Formula; Symmetry; Functional; Result
Ca2YNi6Zn9; P6/mmm; DFT (r2SCAN); "average partial charge on calcium by Bader partitioning 1.39 e; average partial charge on yttrium by Bader partitioning 1.64 e; average partial charge on nickel by Bader partitioning -0.57 e; average partial charge on zinc by Bader partitioning -0.11 e"
LaRh2Ga5; Immm; DFT (r2SCAN); "average partial charge on lanthanum by Bader partitioning 1.56 e; average partial charge on rhodium by Bader partitioning -1.12 e; average partial charge on gallium by Bader partitioning 0.14 e"
ScNi; Pnma; DFT (r2SCAN); "average partial charge on scandium by Bader partitioning 1.47 e; average partial charge on nickel by Bader partitioning -1.47 e"
hexagonal LiCdBO3; -; DFT (r2SCAN); "average partial charge on lithium by Bader partitioning 0.90 e; average partial charge on cadmium by Bader partitioning 1.32 e; average partial charge on boron by Bader partitioning 2.40 e; average partial charge on oxygen by Bader partitioning -1.54 e"
La3Cu2Ga4; Cm; DFT (r2SCAN); "average partial charge on lanthanum by Bader partitioning 1.37 e; average partial charge on copper by Bader partitioning -0.66 e; average partial charge on gallium by Bader partitioning -0.70 e"
TiNbCAs; P63mc; DFT (r2SCAN); "average partial charge on titanium by Bader partitioning 1.59 e; average partial charge on niobium by Bader partitioning 1.51 e; average partial charge on carbon by Bader partitioning -1.94 e; average partial charge on arsenic by Bader partitioning -1.16 e"
Ta3Mn3N; I41md; DFT (r2SCAN); "average partial charge on tantalum by Bader partitioning 0.91 e; average partial charge on manganese by Bader partitioning -0.28 e; average partial charge on nitrogen by Bader partitioning -1.88 e"
La3Pt7Ag2; R-3m; DFT (r2SCAN); "average partial charge on lanthanum by Bader partitioning 1.63 e; average partial charge on platinum by Bader partitioning -0.68 e; average partial charge on silver by Bader partitioning -0.07 e"